When OsPAs (space group Pmn2_1) is calculated with HSEsol, the calculated bandgap energy is 1.4 eV. When a two-dimensional structure of ordered Hf0.5Zr0.5Se2 (+1% in-plane biaxial strain) is calculated with HSE06@PBE, the calculated bandgap energy is 1.3 eV.